HSE06-D3(BJ)//r2SCAN+rVV10 gives the etch step (*Si)3CH + HCl(g) → (*Si)3CCl + H2(g) (HCl replacing H) on 4H-SiC(000-1), with one H on each top C atom (0.98 nm² cell) (remark: on the hexagonally stacked one of this polytype's two terraces) a calculated band gap of the thin slab before the reaction step, including surface states of 3.52 eV, an E_HOMO (slab, before reaction, vs. vacuum) of -4.45 eV, a pre-reaction lowest unoccupied energy level of the slab with respect to vacuum of -0.93 eV, a calculated thin-slab bandgap (transition state, surface states included) of 1.08 eV, a calculated electronic band gap of the thin slab model at the end of the step, including surface states, with any evolved gas removed of 3.46 eV and a position of the slab's highest occupied electronic level after the step and loss of any gaseous product (vacuum level set to zero) of -4.94 eV.

HSE06-D3(BJ)//r2SCAN+rVV10 predicts that the etch step Cl2(g) → Cl (on a further Ge) + Cl (on a further Ge), with the surface's Ge-Ge and Ge-Ge parted, and Ge-H formed (the first reaction of Cl2 near the Ge-Ge back bond of (*Ge)GeCl3; once the site has reacted with 2 HCl) on Ge(111), with one H on each top Ge atom (1.25 nm² cell) (remark: its electronic state is in doubt; its k-points omit Γ, so the gap may be too wide) has a calculated thin-slab bandgap (transition state, surface states included) of 0.17 eV.

HSE06-D3(BJ)//r2SCAN+rVV10 predicts that the reaction F* + H* → HF(g) (recombinative desorption) at the two atoms of one dimer (Si-F and Ge-H) on otherwise Cl-terminated Si(001)-(2×1) (2.36 nm² cell) (remark: its k-points omit Γ, so the gap may be too wide) has a calculated thin-slab band gap including surface states before the reaction of 2.29 eV, a pre-reaction HOMO level of the slab relative to E_vac of -6.65 eV, a lowest unoccupied energy level of the starting slab with respect to vacuum of -4.36 eV, a calculated electronic gap of the thin slab model with its surface states in the TS structure of 2.17 eV, a calculated gap between the highest occupied and lowest unoccupied levels of the reacted thin slab (surface states included, any gaseous product removed) of 1.63 eV and a top of the slab's occupied states referenced to vacuum after the step once any gaseous product has left of -6.45 eV.

HSE06-D3(BJ)//r2SCAN+rVV10 predicts that the etch step *OH + *OH → *O + H2O(g) (H2O forming from OH and a neighbouring OH; once the site has reacted with 2 HBr) on bare rutile SnO2(110) slab (1.29 nm² cell) (remark: sensitive to the slab's thickness; the initial surface may have a lower form) has a calculated band gap of the thin slab before the reaction step, including surface states of 2.32 eV, an E_HOMO (slab, before reaction, vs. vacuum) of -8.47 eV and a pre-reaction lowest unoccupied energy level of the slab with respect to vacuum of -6.16 eV.

HSE06-D3(BJ)//r2SCAN+rVV10 gives the etch step (*Si)2(*SiCl)SiCl + Cl2(g) → (*Si)2SiCl2 + *SiCl2 (Cl2 breaking the Si-Si dimer bond; biaxially strained by +2%) on Si(100)-(2×1), with one Cl on each dimer atom (1.23 nm² cell) (remark: a state is metallic, and so sensitive to the k-mesh; its electronic state is in doubt; its k-points omit Γ, so the gap may be too wide) a calculated thin-slab bandgap (transition state, surface states included) of 0.39 eV.

HSE06-D3(BJ)//r2SCAN+rVV10 predicts that the etch step *Ga + *PH2 + HF(g) → *Ga-F + PH3(g) (HF turning PH2 into PH3; once the site has reacted with 2 HF) on bare GaP(110) (1.25 nm² cell) (remark: its k-points omit Γ, so the gap may be too wide) has a calculated band gap of the thin slab before the reaction step, including surface states of 2.31 eV, an E_HOMO (slab, before reaction, vs. vacuum) of -6.04 eV, a pre-reaction lowest unoccupied energy level of the slab with respect to vacuum of -3.74 eV, a calculated electronic band gap of the thin slab model at the end of the step, including surface states, with any evolved gas removed of 2.32 eV, a position of the slab's highest occupied electronic level after the step and loss of any gaseous product (vacuum level set to zero) of -6.50 eV and a lowest unoccupied energy level of the slab relative to vacuum after the reaction step and removal of any gaseous product of -4.18 eV.

HSE06-D3(BJ)//r2SCAN+rVV10 gives the reaction O-H* + O-Hf(C5H5)(NMe2)2* → (O)2Hf(C5H5)(NMe2)* + HNMe2 (later ligand exchange; following O-H* + HfCp(NMe2)3 → O-Hf(C5H5)(NMe2)2* + HNMe2; the grafted Hf is bonded to one O of the surface) on OH-functionalized amorphous Ta2O5 (4.7 groups/nm²) (1.27 nm² cell) (remark: one patch of a glass that a learned potential made; the starting surface has a lower form) a calculated thin-slab band gap including surface states before the reaction of 3.66 eV, a pre-reaction HOMO level of the slab relative to E_vac of -5.97 eV, a lowest unoccupied energy level of the starting slab with respect to vacuum of -2.32 eV, a calculated electronic gap of the thin slab model with its surface states in the TS structure of 3.95 eV, a calculated gap between the highest occupied and lowest unoccupied levels of the reacted thin slab (surface states included, any gaseous product removed) of 3.89 eV and a top of the slab's occupied states referenced to vacuum after the step once any gaseous product has left of -6.12 eV.

HSE06-D3(BJ)//r2SCAN+rVV10 gives the reaction Cl(g) + H* → HCl(g) (abstraction by a radical) at a surface Si atom on H-covered 4H-SiC(0001) (0.98 nm² cell) (remark: its k-points omit Γ, so the gap may be too wide) a calculated thin-slab band gap including surface states before the reaction of 3.75 eV, a pre-reaction HOMO level of the slab relative to E_vac of -6.55 eV, a lowest unoccupied energy level of the starting slab with respect to vacuum of -2.79 eV, a calculated gap between the highest occupied and lowest unoccupied levels of the reacted thin slab (surface states included, any gaseous product removed) of 2.21 eV, a top of the slab's occupied states referenced to vacuum after the step once any gaseous product has left of -5.59 eV and a slab LUMO energy relative to vacuum after the reaction step (any gaseous product removed) of -3.38 eV.

HSE06-D3(BJ)//r2SCAN+rVV10 predicts that the etch step (*N)2(*NH)Si(OH) + HF(g) → (*N)2(*NH)SiF + H2O(g) (HF replacing OH) on β-Si3N4(0001) with a mixed termination of 6.0 OH nm⁻² and 6.0 NH nm⁻² (1.50 nm² cell) (remark: one edge is a state of the slab's back; the surface is metastable, as it has a lower form) has a calculated band gap of the thin slab before the reaction step, including surface states of 5.02 eV, an E_HOMO (slab, before reaction, vs. vacuum) of -7.26 eV, a pre-reaction lowest unoccupied energy level of the slab with respect to vacuum of -2.24 eV, a calculated electronic band gap of the thin slab model at the end of the step, including surface states, with any evolved gas removed of 4.99 eV, a position of the slab's highest occupied electronic level after the step and loss of any gaseous product (vacuum level set to zero) of -7.23 eV and a lowest unoccupied energy level of the slab relative to vacuum after the reaction step and removal of any gaseous product of -2.23 eV.

r2SCAN+rVV10 gives the reaction O-Si(NMe2)3* + H2O → O-Si(NMe2)2(OH)* + HNMe2 (co-reactant's ligand exchange; following O-H* + Si(NMe2)4 → O-Si(NMe2)3* + HNMe2; the grafted Si is bonded to one O of the surface) on (101)-oriented alpha-cristobalite SiO2 with a silanol number of 4.9 OH/nm2 (all single silanols) (1.63 nm² cell) a calculated thin-slab band gap including surface states before the reaction of 4.49 eV and a calculated gap between the highest occupied and lowest unoccupied levels of the reacted thin slab (surface states included, any gaseous product removed) of 3.76 eV.

HSE06-D3(BJ)//r2SCAN+rVV10 predicts that the etch step (*N)2(*NH)GaF → the surface without it + GaF(g) (GaF leaving; once the site has reacted with 1 HF) on bare (10-10)-oriented GaN substrate (0.99 nm² cell) has a calculated band gap of the thin slab before the reaction step, including surface states of 2.89 eV, an E_HOMO (slab, before reaction, vs. vacuum) of -6.82 eV, a pre-reaction lowest unoccupied energy level of the slab with respect to vacuum of -3.93 eV, a calculated electronic band gap of the thin slab model at the end of the step, including surface states, with any evolved gas removed of 1.06 eV, a position of the slab's highest occupied electronic level after the step and loss of any gaseous product (vacuum level set to zero) of -5.80 eV and a lowest unoccupied energy level of the slab relative to vacuum after the reaction step and removal of any gaseous product of -4.75 eV.

HSE06-D3(BJ)//r2SCAN+rVV10 predicts that the reaction O-AlMeCl* + H2O2 → O-AlCl(OMe)* + H2O (oxidant's insertion; following O-H* + AlMe2Cl → O-AlMeCl* + CH4; the grafted Al is bonded to one O and two OH of the surface) on hydroxylated α-Al2O3(0001) surface bearing 15.3 bridging OH per nm² (1.37 nm² cell) has a calculated thin-slab band gap including surface states before the reaction of 5.56 eV, a pre-reaction HOMO level of the slab relative to E_vac of -6.87 eV, a lowest unoccupied energy level of the starting slab with respect to vacuum of -1.31 eV, a calculated gap between the highest occupied and lowest unoccupied levels of the reacted thin slab (surface states included, any gaseous product removed) of 5.94 eV, a top of the slab's occupied states referenced to vacuum after the step once any gaseous product has left of -7.09 eV and a slab LUMO energy relative to vacuum after the reaction step (any gaseous product removed) of -1.15 eV.

r2SCAN+rVV10 gives the etch step *In + *AsH2 + HF(g) → *In-F + AsH3(g) (HF turning AsH2 into AsH3, with its F going to In; once the site has reacted with 2 HF) on bare In0.5Ga0.5As(110) (1.46 nm² cell) (remark: its k-points omit Γ, so the gap may be too wide; the alloy is an ordered stand-in) a calculated band gap of the thin slab before the reaction step, including surface states of 1.69 eV and a calculated electronic band gap of the thin slab model at the end of the step, including surface states, with any evolved gas removed of 1.69 eV.

HSE06-D3(BJ)//r2SCAN+rVV10 predicts that the etch step (*N)(*O)2Si(NH2) + HF(g) + HF(g) → (*N)(*O)SiF(NH2) + *OH + HF(g) (HF breaking the Si-O back bond, with a second HF as the proton's relay) on amorphous Si2N2O surface with 1.7 NH2/nm², 3.4 OH/nm² and 3.4 NH/nm² (at the Si that starts bonded to O at 1.63, O at 1.64, N at 1.71 and N at 1.72 Å, whose 1.63 Å bond breaks, 1.18 nm² cell) (remark: its edge-sharing tetrahedra may be unusually reactive; one patch of a glass that a learned potential made; one site of one small amorphous model; the surface is metastable, as it has a lower form) has a calculated electronic band gap of the thin slab model at the end of the step, including surface states, with any evolved gas removed of 5.30 eV, a position of the slab's highest occupied electronic level after the step and loss of any gaseous product (vacuum level set to zero) of -6.42 eV and a lowest unoccupied energy level of the slab relative to vacuum after the reaction step and removal of any gaseous product of -1.12 eV.

HSE06-D3(BJ)//r2SCAN+rVV10 gives the etch step F2(g) → F (on 1 O) + F (on 2 Zn) (F2 breaking its F-F bond) on bare amorphous InGaZnO4 (1.16 nm² cell) (remark: one patch of a glass that a learned potential made) a calculated band gap of the thin slab before the reaction step, including surface states of 2.99 eV, an E_HOMO (slab, before reaction, vs. vacuum) of -8.03 eV and a pre-reaction lowest unoccupied energy level of the slab with respect to vacuum of -5.04 eV.

HSE06-D3(BJ)//r2SCAN+rVV10 gives the reaction O-H* + MoO2Cl2 → O-MoO2Cl* + HCl (first ligand exchange) on hydroxylated monoclinic HfO2(-111), with 2.3 terminal OH, 2.3 bridging OH and 2.3 H2O per nm² (1.31 nm² cell) (remark: other bonds change too) a calculated gap between the highest occupied and lowest unoccupied levels of the reacted thin slab (surface states included, any gaseous product removed) of 3.81 eV, a top of the slab's occupied states referenced to vacuum after the step once any gaseous product has left of -7.69 eV and a slab LUMO energy relative to vacuum after the reaction step (any gaseous product removed) of -3.88 eV.

HSE06-D3(BJ)//r2SCAN+rVV10 gives the etch step *OH + *OH → *O + H2O(g) (H2O forming from OH and a neighbouring OH; once the site has reacted with 2 HF) on bare hexagonal La2O3(0001) (1.20 nm² cell) (remark: other bonds change too; the saddle covers only a later part of the step) a calculated thin-slab bandgap (transition state, surface states included) of 5.29 eV.